{"formula": "C1 Ge5 Pb2", "sg": "P3m1", "xc": "PBE", "remark": "doubtful: it includes the strain energy of another functional's geometry", "formation energy [eV per atom]": 0.64}
{"formula": "PbSi3C2Ge2", "sg": "Cm", "xc": "MS2", "volume [Å³ per atom]": 18.0}